Computed values

When GaBa3Sb3 (space group Pnma) is calculated with r2SCAN+rVV10, the bulk modulus B is 34 GPa.
When RhCoY3 (space group P21/m) is calculated with DFT (r2SCAN), the C11 is 95.8 GPa, the C12 is 62.9 GPa, the C13 is 53.1 GPa, the C22 is 112 GPa, the C23 is 59.1 GPa and the C33 is 71.0 GPa.
When YHfPd6 (space group P4/mmm) is calculated with DFT (r2SCAN), the calculated energy band gap is 0.00 eV.
We ran DFT (r2SCAN) on Ga4ZnAg3Sr2 (space group P-4m2) and found that its DOS at the Fermi level is 0.42 per eV per atom.
We ran r2SCAN+rVV10 on C6H22Cl4N2Sn (space group P-1) and found that its effective mass of electrons is 1.00 m₀.
We ran DFT (r2SCAN) on Mn2WHf (space group Fm-3m) and found that its plasma frequency is 3.25 eV, its rms band velocity at the Fermi level is 4.36 ×10⁵ m/s and its electrical resistivity times electron MFP is 22.6 ×10⁻¹⁶ Ω m².
When HfMnLi4O6 (space group C2) is calculated with r2SCAN+U shifted to the HSE06 gap, the n(589 nm, E ⊥ ab) is 2.02, the refractive index along the a axis at 589 nm is 2.12 and the refractive index along the b axis at 589 nm is 2.13.
We ran r2SCAN+U on Tl3SrNi2F9 (space group P-3m1) and found that its ab-plane hole mass is 3.3 m₀ and its m*h,∥c is 26 m₀.
When Ga2ZnTe3S (space group P1) is calculated with r2SCAN+rVV10, the minimum gallium–sulfur bond distance d_min is 2.32 angstrom, the minimum zinc–sulfur bond distance d_min is 2.36 angstrom and the minimum gallium–tellurium bond distance d_min is 2.61 angstrom.
We ran r2SCAN+U on Co4MgO8 (space group C2/m) and found that its valence-band separation Ev1 − Ev2 within the VBM spin channel is 0.07 eV.
We ran DFT (r2SCAN) on SnZnIrRu (space group F-43m) and found that its L* value is 74, its colour parameter a* is -5, its CIELAB b* is 6 and its C*ab is 8.
We ran DFT (r2SCAN) on In5Pt2Sc4 (space group P2/m) and found that its imaginary dielectric function ε2 (interband only) at 3 eV is 12 and its imaginary dielectric function ε2 (interband only) at 5 eV is 8.3.